1. Cu (space group Fm-3m), Rh-C pair (Rh on Cu's site and interstitial C), 108-site supercell: r²SCAN (remark: not checked against measurements; only an order of magnitude, with no vibrational entropy) common logarithm of the equilibrium pair formation constant at 100 °C (pairs over the product of unbound solutes, each normalised per host atom, at infinite dilution) 7.7, common logarithm of the equilibrium pair formation constant at 400 °C (pairs over the product of unbound solutes, each normalised per host atom, at infinite dilution) 4.6
2. oxygen vacancy near the a-HfO2/a-InGaZn4O7 interface, 1.8 Å into the amorphous HfO2 from interface 1, total charge +2, reaction: H in the O vacancy + H on a nearby anion → the vacancy + H2: r²SCAN (remark: one path at one site in one model; may include a change elsewhere in the stack; the reactants have a lower arrangement; not checked against measurements) forward activation energy 0.11 eV, energy change of the reaction (products minus reactants) -0.71 eV
3. amorphous InGaZnO4 of low density (4.75 g/cm³), O atom (bonded to 1 In, 1 Ga and 1 Zn; 3.08 Å from the defect) at interstitial H (charge -1; as H on metal; nearest metals In at 1.9 Å, In at 1.9 Å, Ga at 3.2 Å, Ga at 3.2 Å and Zn at 3.3 Å): HSE06 on r²SCAN geometries (remark: such values missed their lab check; a learned potential made the glass; usually not the lowest form at this charge; includes a lasting rearrangement of the glass) C_Q(¹⁷O) 5.91 MHz
4. wurtzite ZnO (space group P63mc), Sn on Zn's site next to a vacancy of Zn, charge +2, spin 1, about Cs symmetry, nucleus: Zn with 4 O at 1.94 to 2.00 Å, 2.0 Å from the atom with the most spin, mean of 2 alike: DD-PBE0 on HSE06 geometries (remark: the isotropic part lacks core polarization) isotropic hyperfine coupling constant of ⁶⁷Zn -9.78 MHz, axial hyperfine parameter b(⁶⁷Zn) (where A∥ = a + 2b) -0.97 MHz
5. (101)-oriented α-cristobalite SiO2 with surface concentrations of 2.4 × 10¹⁴ OSi(CH3)3/cm² and 2.4 × 10¹⁴ OH/cm², Cl atom (bonded to B; one of 3 alike) of intact adsorbed BCl3, adsorption density 0.61 nm⁻²: r²SCAN ΔSCF on r²SCAN+rVV10 geometries (remark: not checked against measurements; one of several forms of this termination; at best metastable, as a reacted form is lower) Cl 2p3/2 core-level shift with respect to B-bound Cl in gaseous BCl3 -2.59 eV, initial-state contribution to the Cl 2p3/2 core-level shift relative to Cl bonded to B in gas-phase BCl3 -1.52 eV, final-state component ΔE_final of the Cl 2p3/2 shift from Cl bonded to B in BCl3 gas -1.07 eV
6. aqueous C2HF3O2, singlet, protonated at carboxyl O; ligand, in any protonation state: trifluoroacetate: B3LYP-D4/C-PCM with no outer waters harmonic frequency of the highest-energy normal mode 3671 cm⁻¹
7. oxygen vacancy near the a-Al2O3/a-InGa3Zn2O8 interface, 1.3 Å into the amorphous Al2O3 from interface 2, total charge 0, reaction: the O vacancy + H2 → 2 H on its cations: HSE (remark: one path at one site in one model; not checked against measurements) forward activation energy 0.30 eV, reverse reaction barrier 1.65 eV, energy change of the reaction (products minus reactants) -1.35 eV
8. aqueous-phase reaction between CH3C(O)OOH and Ge(OH)3(SnH3) forming CH3COOH and Ge(OH)3(OSnH3), 1 mol dm⁻³ in pure water, undissociated forms, no explicit solvent: ωB97M-V/SMD//B3LYP-D4 (remark: checked against only a few measurements) G(products) − G(reactants) at 25 °C -357.0 kJ mol⁻¹, electronic energy change of the reaction -362.0 kJ mol⁻¹
9. adsorbate-free Si(100) with buckled Si-Si dimers in a p(2×2) arrangement, surface Si atom (bonded to 3 Si, and to Si of the adsorbate; 0.3 Å below the adsorbate-free surface's top heavy atom) beside reacted SiH3(NiPr2) (split into C6H16NSi (on Si) and H (on Si)), adsorption density 0.85 nm⁻²: HSE06 ΔSCF on r²SCAN+rVV10 geometries (remark: its lab check passed, but had no case like this; other products may be lower) Si 2p3/2 XPS binding energy referred to the vacuum level of the surface before adsorption and calibrated to a single measured peak 104.54 eV, Si 2p3/2 binding energy shift relative to the substrate peak 0.25 eV
10. MFM capacitor at 0 V (ferroelectric: tetragonal P4mm BaTiO3 (001), both electrodes: Au (001)), 17 cation planes thick, ending in TiO2, fcc Au strained to fit the film, abrupt single-domain model, planes counted from the interface that the polarization points away from: r²SCAN+rVV10 (remark: not checked against measurements) LDOS at EF (cation plane 7) 0.14 per eV per cation, LDOS at EF (cation plane 8) 0.0027 per eV per cation, LDOS at EF (cation plane 9) 0.30 per eV per cation, LDOS at EF (cation plane 10) 0.0056 per eV per cation, LDOS at EF (cation plane 11) 0.62 per eV per cation, LDOS at EF (cation plane 12) 0.0097 per eV per cation
11. LaScO3 perovskite, Pnma symmetry, zero-stress reference cell, pseudo-cubic basis c ≥ b ≥ a, single domain, fixed-cell response at 0 K: r²SCAN+rVV10 with PBEsol's Born charges and ε∞ smallest principal static dielectric constant εs,min 28.8, middle eigenvalue of the static dielectric tensor 29.8, largest principal component of the total (electronic + ionic) static dielectric tensor 30.6
12. F-terminated m-HfO2(-111) (18.3 F nm⁻²), ligand transfer F* + AlCl(CH3)2 → CH3* + AlFCl(CH3), which hands CH3 to a top Hf atom (originally bonded to 5 F and 3 O), surface unit cell of 1.31 nm²: r²SCAN+rVV10 (remark: this method missed its lab check on barriers; a higher saddle may lie on the way; other bonds change too; the barrier may be largely the molecule's release from another site; the starting site has a lower form; the surface is metastable, as it has a lower form) activation energy Ea, referenced to the adsorbed state 1.07 eV, transition state energy with respect to the separated reactants -0.40 eV, reverse barrier from the adsorbed products 0.72 eV, overall barrier height with desorption, max(Ej − Ei) for state j after state i 1.87 eV
13. Hf-substituted perovskite SrTiO3 (1 Hf on Ti sites per 4 formula units), (111) film at -2% biaxial strain, space group P1, pseudocubic axes a ≤ b ≤ c, single domain at 0 K and fixed strain: GGA-PBEsol (remark: the same calculation in r2SCAN+rVV10 missed its lab check; a very soft mode makes the permittivity uncertain normal to the film; for one orientation of the dopants; the cell is polar, so this may be a frozen ferroelectric's response; omits the quantum motion that keeps real SrTiO3 non-polar) directionally averaged static relative permittivity εr 286, static k value in the film thickness direction 401, static relative permittivity along the a axis 378, static relative permittivity along the b axis 422, static εr along c 58.3
14. Al5W (space group P6322), r2SCAN structure: LAK + Boltzmann transport with a constant mean free path (remark: the same calculation in r2SCAN missed its lab check) apparent Hall density at T = 295 K based on the magnitude of the average RH 1.63 ×10²² cm⁻³, Hall mobility at 295 K normalized to a 1 nm mean free path 1.58 cm²/(V s)
15. gaseous IrBr(CO), name: bromo(carbonyl)iridium: PBE0-D3(BJ)//ωB97X-D3(BJ) (remark: the singlet is spin-contaminated, so the true gap is probably about twice this) ΔE(triplet → singlet) excluding zero-point energy 0.25 eV
16. the product complex of the gas-phase silylation SiH3N(CH3)2 + SiHCl3 → SiH3SiCl3 + HN(CH3)2, singlet: PW6B95-D3(BJ)//ωB97X-D3(BJ) (remark: not checked against measurements) enthalpy minus the summed enthalpies of the isolated reactants, all at 298 K 10.5 kJ mol⁻¹
17. the gas-phase dissociative ionization e⁻ + InMe2(OH2) → InMe(OH2) + CH3⁺ + 2 e⁻: r²SCAN-D4//ωB97X-D3(BJ) (remark: not checked against measurements) thermochemical reaction threshold ΔE(0 K) 11.28 eV
18. TS of Si(OCH3)3(CH2CH2CH3) + SiH(OSiH3)3 → Si(OCH3)2(CH2CH2CH3)(Si(OSiH3)3) + CH3OH (gas phase), singlet path; second reactant: a molecular model of a hydride; surface modeled: silica: ωB97X-D3(BJ) H-O distance (forming bond) 1.08 Å, Mayer bond order of the forming H-O bond 0.61
19. InSb (space group F-43m), slip by 1/2[1-10] on (111), in the shuffle set, under 3% tensile strain along the plane's normal, counting the work against that constant stress: r²SCAN length of the slip vector, b 4.635 Å
20. atomic C adsorbed on Rh(111) precovered with 6.0 CO per nm², 1.01 nm² cell: r²SCAN+rVV10//rev-vdW-DF2 (remark: the same calculation in rev-vdW-DF2 missed its lab check on clean surfaces; the slab's lower magnetic state isn't used) ΔEf [CH4(g)/H2(g) reference] 1.70 eV, shift in adsorption energy vs. the clean surface (positive if weaker) 0.30 eV
21. H_i near the a-Al2O3/a-InGaZnO4 interface, 4.5 Å from interface 1 in a-InGaZnO4, bonded to 1 O for q = +1 and to 1 Ga for q = -1, EF at the VBM of a-InGaZnO4, relative to H2 molecules: r²SCAN (remark: one site in one model; its depth differs with its charge; not checked against measurements) ΔEf, charge state +1 -2.31 eV
22. TiI4-adsorbed hydroxylated α-Al2O3 (0001) surface, 15.3 bridging OH groups/nm², associative (non-dissociative) adsorption at 0.73 nm⁻²: r²SCAN+rVV10 closest bonding distance of adsorbate Ti to surface O 2.14 Å, shortest hydrogen bond donated by surface O-H groups, H···I distance 2.42 Å, largest adsorption-induced change in I-Ti bond length 0.361 Å
23. extra aluminum atom in compacted amorphous SiO2, charge state 0, ground-state site in each structural model, averaged over models: r²SCAN (remark: the glass is a bond-switching model) Bader partial charge of aluminum 2.12 e, net magnetic moment (spin) 1 μ_B
24. C14 Laves phase ZrRu2, r2SCAN-relaxed structure: r²SCAN+SOC ⟨vF⟩ 2.30 ×10⁵ m/s